Simulation summary

RhMg₅ (C2/m) was studied in DFT-r2SCAN, where its 4d-projected local density of states at the Fermi level per eV per rhodium atom equals 0.36.

Within DFT-r2SCAN, AlAg₂Y₆ (Immm) is found to have a 4d-projected local density of states at the Fermi level per eV per yttrium atom of 1.01, a 4d-projected local density of states at the Fermi level per eV per silver atom of 0.078 and a 3p-projected local density of states at the Fermi level per eV per aluminum atom of 0.39.

Sc6Sn2O (Fm-3m) was studied in DFT-r2SCAN, where its 3d-projected local density of states at the Fermi level per eV per scandium atom equals 0.66, its 5s-projected local density of states at the Fermi level per eV per tin atom equals 0.008, its 5p-projected local density of states at the Fermi level per eV per tin atom equals 0.14 and its 2p-projected local density of states at the Fermi level per eV per oxygen atom equals 0.062.

La4AuAsS2 (P2/m) was studied in r2SCAN+rVV10, where its 5d-projected local density of states at the Fermi level per eV per lanthanum atom equals 0.96, its 4f-projected local density of states at the Fermi level per eV per lanthanum atom equals 0.11, its 5d-projected local density of states at the Fermi level per eV per gold atom equals 0.053, its 4s-projected local density of states at the Fermi level per eV per arsenic atom equals 0.003, its 4p-projected local density of states at the Fermi level per eV per arsenic atom equals 0.093 and its 3p-projected local density of states at the Fermi level per eV per sulfur atom equals 0.076.

Y3Rh4In (R-3m) was studied in DFT-r2SCAN, where its 4d-projected local density of states at the Fermi level per eV per yttrium atom equals 0.31, its 4d-projected local density of states at the Fermi level per eV per rhodium atom equals 0.33, its 5s-projected local density of states at the Fermi level per eV per indium atom equals 0.030 and its 5p-projected local density of states at the Fermi level per eV per indium atom equals 0.31.

LaTaNbRu2 (I-4m2) was studied in DFT-r2SCAN, where its 5d-projected local density of states at the Fermi level per eV per lanthanum atom equals 0.68, its 4f-projected local density of states at the Fermi level per eV per lanthanum atom equals 0.066, its 5d-projected local density of states at the Fermi level per eV per tantalum atom equals 0.79, its 4d-projected local density of states at the Fermi level per eV per niobium atom equals 0.85 and its 4d-projected local density of states at the Fermi level per eV per ruthenium atom equals 0.39.

La6SbAs5 (C2/m) was studied in r2SCAN+rVV10, where its 5d-projected local density of states at the Fermi level per eV per lanthanum atom equals 0.020, its 4f-projected local density of states at the Fermi level per eV per lanthanum atom equals 0.007, its 5s-projected local density of states at the Fermi level per eV per antimony atom equals 0.00, its 5p-projected local density of states at the Fermi level per eV per antimony atom equals 0.044, its 4s-projected local density of states at the Fermi level per eV per arsenic atom equals 0.00 and its 4p-projected local density of states at the Fermi level per eV per arsenic atom equals 0.026.

Within DFT-r2SCAN, AgMoZr₆ (I4/mmm) is found to have a 4d-projected local density of states at the Fermi level per eV per zirconium atom of 0.95, a 4d-projected local density of states at the Fermi level per eV per molybdenum atom of 0.93 and a 4d-projected local density of states at the Fermi level per eV per silver atom of 0.080.

Within DFT-r2SCAN, BiRh₆Mg₅ (Cmmm) is found to have a 4d-projected local density of states at the Fermi level per eV per rhodium atom of 0.46, a 6s-projected local density of states at the Fermi level per eV per bismuth atom of 0.046 and a 6p-projected local density of states at the Fermi level per eV per bismuth atom of 0.24.

Within DFT-r2SCAN, ZnRh₂Sr (R3̄m) is found to have a 4d-projected local density of states at the Fermi level per eV per strontium atom of 0.065, a 4d-projected local density of states at the Fermi level per eV per rhodium atom of 1.13 and a 3d-projected local density of states at the Fermi level per eV per zinc atom of 0.041.

Ir₆NiCr (P4/mmm) was studied in DFT-r2SCAN, where its 3d-projected local density of states at the Fermi level per eV per chromium atom equals 0.61, its 3d-projected local density of states at the Fermi level per eV per nickel atom equals 0.76 and its 5d-projected local density of states at the Fermi level per eV per iridium atom equals 0.76.

Within DFT-r2SCAN, Ni₆ZrGe₆ (P6/mmm) is found to have a 4d-projected local density of states at the Fermi level per eV per zirconium atom of 2.12, a 3d-projected local density of states at the Fermi level per eV per nickel atom of 0.77, a 4s-projected local density of states at the Fermi level per eV per germanium atom of 0.030 and a 4p-projected local density of states at the Fermi level per eV per germanium atom of 0.31.

Ag5In2 (C2/c) was studied in DFT-r2SCAN, where its 4d-projected local density of states at the Fermi level per eV per silver atom equals 0.048, its 5s-projected local density of states at the Fermi level per eV per indium atom equals 0.13 and its 5p-projected local density of states at the Fermi level per eV per indium atom equals 0.44.

NbPd12Cu6 (R-3) was studied in DFT-r2SCAN, where its 4d-projected local density of states at the Fermi level per eV per niobium atom equals 0.62, its 4d-projected local density of states at the Fermi level per eV per palladium atom equals 0.31 and its 3d-projected local density of states at the Fermi level per eV per copper atom equals 0.13.

GaAu₈Cu₆ (R3̄) was studied in DFT-r2SCAN, where its 3d-projected local density of states at the Fermi level per eV per copper atom equals 0.10, its 5d-projected local density of states at the Fermi level per eV per gold atom equals 0.083, its 4s-projected local density of states at the Fermi level per eV per gallium atom equals 0.12 and its 4p-projected local density of states at the Fermi level per eV per gallium atom equals 0.49.

BiGaSbO6 (P-31c) was studied in DFT-r2SCAN, where its 6s-projected local density of states at the Fermi level per eV per bismuth atom equals 0.47, its 6p-projected local density of states at the Fermi level per eV per bismuth atom equals 0.015, its 4s-projected local density of states at the Fermi level per eV per gallium atom equals 0.006, its 4p-projected local density of states at the Fermi level per eV per gallium atom equals 0.020, its 5s-projected local density of states at the Fermi level per eV per antimony atom equals 0.008 and its 5p-projected local density of states at the Fermi level per eV per antimony atom equals 0.021.

Within DFT-r2SCAN, CrHf₂B₆ (P6/mmm) is found to have a 5d-projected local density of states at the Fermi level per eV per hafnium atom of 0.18, a 3d-projected local density of states at the Fermi level per eV per chromium atom of 0.52 and a 2p-projected local density of states at the Fermi level per eV per boron atom of 0.043.

Cu₉Sc₂Ca (R3̄m) was studied in DFT-r2SCAN, where its 3d-projected local density of states at the Fermi level per eV per calcium atom equals 0.48, its 3d-projected local density of states at the Fermi level per eV per scandium atom equals 1.37 and its 3d-projected local density of states at the Fermi level per eV per copper atom equals 0.14.

Within DFT-r2SCAN, CeLaGeSi (Amm2) is found to have a 5d-projected local density of states at the Fermi level per eV per lanthanum atom of 0.68, a 4f-projected local density of states at the Fermi level per eV per lanthanum atom of 0.066, a 5d-projected local density of states at the Fermi level per eV per cerium atom of 0.71, a 4f-projected local density of states at the Fermi level per eV per cerium atom of 0.54, a 4s-projected local density of states at the Fermi level per eV per germanium atom of 0.011 and a 4p-projected local density of states at the Fermi level per eV per germanium atom of 0.18.

K2US3 (C2/m) was studied in r2SCAN+rVV10, where its 6d-projected local density of states at the Fermi level per eV per uranium atom equals 0.046, its 5f-projected local density of states at the Fermi level per eV per uranium atom equals 0.69 and its 3p-projected local density of states at the Fermi level per eV per sulfur atom equals 0.028.

AuRuLa₂C (P4/mmm) was studied in DFT-r2SCAN, where its 5d-projected local density of states at the Fermi level per eV per lanthanum atom equals 0.54, its 4f-projected local density of states at the Fermi level per eV per lanthanum atom equals 0.057, its 4d-projected local density of states at the Fermi level per eV per ruthenium atom equals 0.48, its 5d-projected local density of states at the Fermi level per eV per gold atom equals 0.075 and its 2p-projected local density of states at the Fermi level per eV per carbon atom equals 0.18.

Pt₂MnTe₆ (C2/m) was studied in r2SCAN+rVV10, where its 3d-projected local density of states at the Fermi level per eV per manganese atom equals 0.23, its 5d-projected local density of states at the Fermi level per eV per platinum atom equals 0.10, its 5s-projected local density of states at the Fermi level per eV per tellurium atom equals 0.007 and its 5p-projected local density of states at the Fermi level per eV per tellurium atom equals 0.32.

Within DFT-r2SCAN, YTaRu2 (P4/mmm) is found to have a 4d-projected local density of states at the Fermi level per eV per yttrium atom of 0.23, a 5d-projected local density of states at the Fermi level per eV per tantalum atom of 0.25 and a 4d-projected local density of states at the Fermi level per eV per ruthenium atom of 0.37.

Zr₃Se₄ (Cmmm) was studied in DFT-r2SCAN, where its 4d-projected local density of states at the Fermi level per eV per zirconium atom equals 1.10 and its 4p-projected local density of states at the Fermi level per eV per selenium atom equals 0.10.